Calculated properties

Task: estimate the hybrid DFT (HSE06) result for cinnabar (mercury(II) sulfide) (space group No. 154).
Answer: calculated widest DOS gap near the Fermi level EF 2.213 eV and calculated energy of the lowest unoccupied state relative to the highest occupied state 2.213 eV
As measured, it has a band gap of 2.0 eV (α (cinnabar, hexagonal)).

Q: What does BLYP give for cubic InCuRhNb (space group No. 216) (remark: doubtful: it includes the strain energy of another functional's geometry)?
A: The ΔEf is -0.1 eV per atom.